First-principles data

C3H7N2NaO5 (space group P212121, no. 19) | r2SCAN+rVV10 | mean Bader charge (Na): 0.91 e | mean Bader charge (C): 0.68 e | mean Bader charge (O): -0.87 e | mean Bader charge (N): -0.15 e | mean Bader charge (H): 0.25 e
C2GeSbTi4 (space group P-6m2, no. 187) | r2SCAN | mean Bader charge (Ti): 1.52 e | mean Bader charge (Ge): -1.04 e | mean Bader charge (C): -2.07 e | mean Bader charge (Sb): -0.90 e
H2INd (space group R-3m, no. 166) | r2SCAN+rVV10 | mean Bader charge (Nd): 1.86 e | mean Bader charge (H): -0.63 e | mean Bader charge (I): -0.59 e
TlMo2O2Cl7 (space group P-1) | r2SCAN+U+rVV10 | mean Bader charge (Tl): 0.80 e | mean Bader charge (Mo): 2.25 e | mean Bader charge (O): -0.69 e | mean Bader charge (Cl): -0.56 e
HfRu2Si (space group Fm-3m, no. 225) | r2SCAN | mean Bader charge (Ru): -0.89 e | mean Bader charge (Hf): 1.63 e | mean Bader charge (Si): 0.15 e
Ni4AuZn3 (space group Pmma) | r2SCAN | mean Bader charge (Ni): -0.07 e | mean Bader charge (Au): -0.65 e | mean Bader charge (Zn): 0.30 e
AlNa4O6Sb (space group C2, no. 5) | r2SCAN | mean Bader charge (Na): 0.86 e | mean Bader charge (Al): 2.57 e | mean Bader charge (Sb): 2.95 e | mean Bader charge (O): -1.49 e
Zr2TaAl (space group Pmmm) | r2SCAN | mean Bader charge (Zr): 0.90 e | mean Bader charge (Ta): -0.91 e | mean Bader charge (Al): -0.89 e
GeS (space group Imm2) | r2SCAN+rVV10 | mean Bader charge (Ge): 0.86 e | mean Bader charge (S): -0.86 e
Al3Cl12Dy (space group P3112, no. 151) | r2SCAN+rVV10 | mean Bader charge (Dy): 2.14 e | mean Bader charge (Al): 2.46 e | mean Bader charge (Cl): -0.79 e
Ge4Ru4Sr3 (space group I-43m, no. 217) | r2SCAN | mean Bader charge (Sr): 1.36 e | mean Bader charge (Ru): -0.61 e | mean Bader charge (Ge): -0.41 e
FeH2Li3O10P2V (space group P1, no. 1) | r2SCAN+U | mean Bader charge (Li): 0.91 e | mean Bader charge (Fe): 1.53 e | mean Bader charge (V): 2.03 e | mean Bader charge (H): 0.59 e | mean Bader charge (P): 3.88 e | mean Bader charge (O): -1.52 e
BrMnO2Sr (space group Cmcm, no. 63) | r2SCAN+U | mean Bader charge (Sr): 1.64 e | mean Bader charge (Mn): 1.72 e | mean Bader charge (O): -1.27 e | mean Bader charge (Br): -0.81 e
Ru5SbSi2Zr2 (space group P4/mbm, no. 127) | r2SCAN | mean Bader charge (Zr): 1.75 e | mean Bader charge (Ru): -0.96 e | mean Bader charge (Si): 0.52 e | mean Bader charge (Sb): 0.23 e
Ag2AsO4Rb (space group I-42m, no. 121) | r2SCAN | mean Bader charge (Rb): 0.85 e | mean Bader charge (Ag): 0.64 e | mean Bader charge (As): 2.75 e | mean Bader charge (O): -1.22 e
Pd7Pt2Ga2 (space group Imm2) | r2SCAN | mean Bader charge (Pd): -0.13 e | mean Bader charge (Pt): -0.28 e | mean Bader charge (Ga): 0.74 e
AcFrO2 (space group P63/mmc, no. 194) | r2SCAN | mean Bader charge (Fr): 0.79 e | mean Bader charge (Ac): 2.18 e | mean Bader charge (O): -1.49 e
MnRh4Ti5 (space group P4/mmm, no. 123) | r2SCAN | mean Bader charge (Ti): 1.38 e | mean Bader charge (Mn): -1.17 e | mean Bader charge (Rh): -1.44 e
AuCl2Cs (space group R-3m, no. 166) | r2SCAN+rVV10 | mean Bader charge (Cs): 0.89 e | mean Bader charge (Au): 0.26 e | mean Bader charge (Cl): -0.57 e
InNY2Zr (space group P4/mmm, no. 123) | r2SCAN | mean Bader charge (Y): 1.50 e | mean Bader charge (Zr): 1.04 e | mean Bader charge (In): -1.98 e | mean Bader charge (N): -2.07 e
BiIr2SbZr2 (space group Pm, no. 6) | r2SCAN | mean Bader charge (Zr): 1.70 e | mean Bader charge (Ir): -1.68 e | mean Bader charge (Bi): -0.04 e | mean Bader charge (Sb): 0.00 e
C26H46O4 (space group P-1, no. 2) | r2SCAN+rVV10 | mean Bader charge (C): 0.16 e | mean Bader charge (H): 0.01 e | mean Bader charge (O): -1.15 e
C8H21Cl2NOPdS2 (space group P-1, no. 2) | r2SCAN+rVV10 | mean Bader charge (Cl): -0.67 e
ZnP (space group Pbca) | r2SCAN | mean Bader charge (Zn): 0.64 e | mean Bader charge (P): -0.64 e
CaIn6La (space group P4/mmm, no. 123) | r2SCAN | mean Bader charge (Ca): 1.29 e | mean Bader charge (La): 1.23 e | mean Bader charge (In): -0.42 e
MnO4Rb2Sn (space group I-4, no. 82) | r2SCAN+U | mean Bader charge (Rb): 0.84 e | mean Bader charge (Mn): 1.47 e | mean Bader charge (Sn): 2.31 e | mean Bader charge (O): -1.37 e
C19H6F6O6 (space group P21) | r2SCAN+rVV10 | mean Bader charge (C): 0.54 e | mean Bader charge (H): 0.12 e | mean Bader charge (O): -1.16 e | mean Bader charge (F): -0.67 e
AlHf2V (space group P4/mmm, no. 123) | r2SCAN | mean Bader charge (Hf): 0.63 e | mean Bader charge (V): -0.30 e | mean Bader charge (Al): -0.96 e
C4H16B2N2 (space group P-1) | r2SCAN+rVV10 | mean Bader charge (C): 0.31 e | mean Bader charge (H): -0.14 e | mean Bader charge (B): 2.03 e | mean Bader charge (N): -1.53 e
Ti5Ge2Si2 (space group Cmce) | r2SCAN | mean Bader charge (Ti): 1.26 e | mean Bader charge (Ge): -1.53 e | mean Bader charge (Si): -1.61 e
AgCuGe2Sr (space group I-4m2, no. 119) | r2SCAN | mean Bader charge (Sr): 1.39 e | mean Bader charge (Cu): -0.09 e | mean Bader charge (Ag): -0.32 e | mean Bader charge (Ge): -0.49 e
C15H18ClNO (space group P-1) | r2SCAN+rVV10 | mean Bader charge (C): 0.06 e | mean Bader charge (H): 0.03 e | mean Bader charge (O): -0.74 e | mean Bader charge (N): -0.56 e | mean Bader charge (Cl): -0.27 e